First-principles data

With r²SCAN, we obtain for PaPtBe (P63/mmc) a Bader volume averaged over Pa sites of 19.6 Å^3, a Bader volume averaged over Pt sites of 29.0 Å^3 and a Bader volume averaged over Be sites of 4.3 Å^3.
Calculations on Ca2Rh2Ge (Fdd2) with r²SCAN yield a Bader volume averaged over Ca sites of 14.4 Å^3, a Bader volume averaged over Rh sites of 26.9 Å^3 and a Bader volume averaged over Ge sites of 21.7 Å^3.
With r²SCAN+rVV10, we obtain for Cs₂NpSnTe₄ (P2/m, monoclinic) a Bader volume averaged over Cs sites of 40.8 Å^3, a Bader volume averaged over Np sites of 23.1 Å^3, a Bader volume averaged over Sn sites of 26.1 Å^3 and a Bader volume averaged over Te sites of 47.5 Å^3.
Calculations on Sc₂RuGa₈ (P4/mmm, tetragonal) with r²SCAN yield a Bader volume averaged over Sc sites of 11.3 Å^3, a Bader volume averaged over Ru sites of 19.1 Å^3 and a Bader volume averaged over Ga sites of 18.0 Å^3.